m-HfO2, Pd-on-Hf substitution, spin magnetic moments of 1 and 0 μB in charge states -1 and -2, respectively, metastable in charge state -1 by DD-r²SCAN + one-dimensional multiphonon theory with HSE06 coupling (remark: a lower electronic state was found; the carrier changes its orbital on the way; the host also self-traps holes; from an extrapolated curve; other routes probably dominate; near or past the s-wave limit, so it only shows fast capture; depends on where the coupling is taken; such values missed their lab check badly, and real capture can be far faster) → direct non-radiative multiphonon capture cross-section for holes at 300 K, defect initially in charge state -2 2.1e-17 cm²
wurtzite AlN (space group P63mc), Al monovacancy, charge 0, spin 3/2, about C3v symmetry, nucleus: N with 3 Al at 1.86 to 1.88 Å, with the most spin, mean of 3 alike by HSE → p contribution to the site's PAW-sphere spin magnetisation 0.454 electrons
β-Si3N4 (space group P63/m), C on Si's site, charge -2, C relaxed off the site, no free-carrier scattering, 1e20 defects/cm³, 300 K, relaxation-time approximation by HSE06 (partly with r²SCAN force constants) + T-matrix and Boltzmann transport (remark: the same calculation in r2SCAN missed its lab check on dopants that give free carriers; the defect's scattering is probably a little low; this method makes the pure crystal's conductivity far too high) → frequency below which phonons contribute 50% of κ_L 3.5 THz, phonon mean free path ℓ at which the normalised accumulated κ is 50% 410 nm
[Ru(C4H5O4)(OH)(H2O)4]⁺ in aqueous solution, octahedral, doublet, ligand bound by 1 carboxyl O, protonated at carboxyl O; ligand, in any protonation state: succinate by B3LYP-D4/C-PCM with 12 explicit outer waters → average bond distance between Ru and the carboxyl O of the ligand 2.059 Å, mean Ru–O(hydroxo) distance 1.962 Å, d_avg(Ru–OH₂) 2.083 Å, number of hydrogen bonds donated to outer-sphere water molecules 7, no. of H-bonds accepted from outer H₂O 6
amorphous InGaZnO4 of low density (5.53 g/cm³), O atom (bonded to 2 In and 2 Zn; 2.68 Å from the defect) at an O vacancy holding one H (charge +1; as H on metal; the missing O was bonded to 3 In and 1 Ga; nearest metals Ga at 1.9 Å, In at 2.3 Å, In at 2.4 Å, In at 2.5 Å and In at 3.0 Å) by r²SCAN (remark: such values missed their lab check; a learned potential made the glass) → nuclear quadrupole coupling constant C_Q of ¹⁷O -1.66 MHz, η (EFG) 0.85
diamond (C), N-Si pair (N_C–Si_C), most favourable atomic arrangement for each defect charge by r²SCAN → defect relaxation volume in charge state +1 at E_F = E_VBM 8.5 Å^3, relaxation volume of the defect with charge +1, electron chemical potential at the CBM 9.4 Å^3, formation energy shift per percent of tensile biaxial (001) strain, q = +1, at E_F = E_V -429 meV/%, strain sensitivity of the defect formation energy under [110] uniaxial tensile stress, signed minimum over orientations (q = +1, Fermi level at VBM) -223 meV/%, formation energy change per unit tensile strain under [110] uniaxial stress, highest value over orientations, q = +1, E_F at the valence band maximum -200 meV/%
the aqueous cleavage of the Si-Si bond of SiH3-SiH3 (a cluster model of silicon) by HO2⁻ (keeping its O-O bond), 3 further explicit waters, etchant at 1 mol/L, associative path by ωB97M-V/C-PCM//B3LYP-D4 (remark: this method missed its lab check) → Gibbs free energy of association of the separated reactants into the reactant complex at 25 °C 23.0 kJ/mol, free energy of the Si–O bond-forming transition state TS1 relative to the isolated reactants at 25 °C 22.7 kJ/mol, G_rel of the 1st intermediate (adduct, T = 25 °C, referenced to separated reactants) 14.7 kJ/mol, ΔG(IM2) relative to isolated reactants (bond cleaved, new group on central atom, T = 25 °C) 34.6 kJ/mol, relative free energy of TS3 (2 H transfers, 25 °C, isolated reactants = 0) 48.3 kJ/mol, G_rel of the product complex (25 °C, reference: infinitely separated reactants) -68.2 kJ/mol
monoclinic O2Zr, S-on-O substitution, O site in a shell of 3 Zr, mean radius 2.09 Å, charge states +4 and +3 with net moments of 0 μB and 1 μB respectively by r²SCAN (remark: it has rearranged away from the named sites; one charge is never the lowest (negative U); this method missed its lab check) → transition level ε(4+/3+) measured from the VBM 1.33 eV, transition level ε(4+/3+) measured down from the CBM 2.82 eV
dissociation of adsorbed cyclo[CH2CH2CHCHCH] into adsorbed CpH and H on the Al/Sc-terminated Al3Sc(111) surface by RPBE//rev-vdW-DF2 → barrier height from the adsorbed reactant to the transition state 0.64 eV
pristine molybdenum (110) substrate, intact adsorbed BCl3, adsorption density 0.89 nm⁻² by r²SCAN on r²SCAN+rVV10 geometries (remark: at best metastable, as a reacted form is lower) → WF after adsorption 4.40 eV
H-passivated 4H-SiC(0001) surface with bilayer steps, reaction NH3(g) + H* → NH2* + H2(g) (exchange with a surface group; the two bonds swap partners) at a surface C atom at a step's edge, A = 2.62 nm² per surface cell by r²SCAN+rVV10 → new N-C bond length in the product 1.50 Å
gas-phase dissociation 4-MeOC6H4NH2⁺ → C6H6NO (SMILES Nc1ccc([O])cc1) + CH3⁺, parent molecule: 4-methoxyaniline by ωB97M-V//ωB97X-D3(BJ) (remark: not checked against measurements) → ΔE of dissociation at 0 K 5.20 eV
amorphous In-Ga-Zn oxide (In:Ga:Zn = 2:1:1), In atom (bonded to 5 O; 2.68 Å from the defect) at interstitial H (charge +1; as a hydroxyl; nearest metals Zn at 2.5 Å, In at 2.7 Å, In at 2.8 Å, In at 3.2 Å and In at 3.2 Å) by HSE06 on r²SCAN geometries (remark: such values missed their lab check, which had only other elements; a learned potential made the glass) → ¹¹⁵In C_Q -191 MHz
clean (0001) surface of ruthenium, reaction Ru(tmm)(CO)3 → C7H5O3Ru* + H* (by C-H scission; Ru(tmm)(CO)3 = tricarbonyl(trimethylenemethane)ruthenium) at a full inhibitor layer of bis(dimethylamino)dimethylsilane (bound by SiMe2(NMe2)2 → SiC6H17N2* + ½ H2; 1.9 per nm²), A = 1.57 nm² per cell by r²SCAN+rVV10 (remark: not checked against measurements; the inhibitors move aside, over an unknown barrier) → reaction energy to the adsorbed products, relative to the separated reactants -0.39 eV
N,N'-dimethyl-2,4-pentanediimine (enamine) adsorbed on α-cristobalite SiO2(101) with 4.9 single silanols per nm², coverage 0.61 per nm², reacted: C7H15N2 (with H from the surface, unbound) by r²SCAN+rVV10 (remark: this method missed its lab check; other products may be lower) → reactive adsorption energy from the gas (negative if exothermic) -1.27 eV
Al,Si-codoped t-HfO2 (P42/nmc) with 6.25% Al and 3.12% Si on the cation sublattice and 1.56% of O sites vacant for charge compensation, zero pressure, one Hf29Al2SiO63 SQS by LDA (remark: the same calculation in r2SCAN+rVV10 missed its lab check; the tetragonal cell is distorted, and is tetragonal only on average) → E − E_Pca2_1 -25.1 meV per formula unit